Computed values

* Mg2HgZn5Se8 (space group P3m1), +1.5% uniaxial strain along [11-20]: SevenNet-0 (machine-learned potential) strain energy per atom 0.849 meV atom⁻¹, σ_uniaxial (tensile > 0) 0.720 GPa
* In3NaP2Te2 (space group #115), -3% (001) biaxial strain, out-of-plane dimension fixed: CHGNet 0.3.0+D3(BJ) (machine-learned potential) strain energy per atom 11.33 meV atom⁻¹, average in-plane normal stress (+ tensile, − compressive) -2.042 GPa
* wurtzite indium arsenide, ε_biax = -4.5% in the (0001) plane: BEEF-vdW strain energy per atom 42.19 meV atom⁻¹, average in-plane normal stress (+ tensile, − compressive) -5.293 GPa
* RhTiAs (space group #216), +1% [111] uniaxial strain: PBEsol strain energy per atom 0.987 meV atom⁻¹, σ_uniaxial (tensile > 0) 1.944 GPa